DFT results

| compound | space group | system | functional | calculated band gap [eV] |
|---|---|---|---|---|
| La2RhSe (11-20) | R-3m | 8.2 Å thick film | HSE06 | 0.00 |
| Mg3NiPd2Ga3 | P-62m | - | PBEsol+DMFT | 0.00 |
| TaNb2W3 (1 0 1) | P4/mmm | 12.2 Å thick film | HSE06 | 0.00 |
| V2Pd (1 0 0) | P4/nmm | 4.4 Å thick film | LDA | 0.00 |